DFT results

crystal  symmetry  case  theory  result
ZnPt5P  P4/mmm  (001)-oriented surface  RPBE  ΔE_O (RPBE) 0.16 eV; ΔE_C (RPBE) 2.09 eV; RPBE adsorption energy of C relative to that of O 1.932 eV
ZnCeGe2  I4/mmm  (105)-oriented surface  RPBE  ΔE_O (RPBE) -1.82 eV; DFT-RPBE CO adsorption energy -0.95 eV; RPBE adsorption energy of O relative to that of CO -0.87 eV
Nb4SiC2  Cmcm  (130)-oriented surface  RPBE  ΔE_O (RPBE) -2.012 eV
Pt3Fe3V2  Pmmm  (112)-oriented surface  RPBE  ΔE_O (RPBE) -1.154 eV